Computed values

compound, symmetry, method, calculated smallest valence-to-conduction band gap at the same k-point [eV]
rhombohedral SnGe12Si, "R3m, #160", HSE06 hybrid DFT, 0.207
orthorhombic ordered Hf0.25Ti0.75O2, "Immm, #71", BLYP, 2.169